Simulation summary

crystal & symmetry & system & theory & density of states within about 0.2 eV of the Fermi level [states/eV per atom] & mean Fermi velocity [10⁵ m/s] & spin polarisation near the Fermi level [%] \\
\hline
RuFeAl2 & P4/mmm, tetragonal & at a pressure of 2 GPa & r2SCAN meta-GGA & 0.757 & 3.657 & -55.46 \\